Calculated properties

Q: What does DFT (PBEsol) give for a single H adatom on W(211)?
A: The distance to the nearest W atom (at the easiest hop's saddle) is 1.86 Å, the height above the clean surface's outermost atom (at the easiest hop's saddle) is 0.54 Å, the Bader charge (at the easiest hop's saddle) is -0.36 e and the magnitude of its Hirshfeld spin moment (at the easiest hop's saddle) is 0.00 μB.